1. LiSn (P4/mmm): r2SCAN r2SCAN resistivity of a square wire of width 8 nm at 300 K 11.6 micro-ohm cm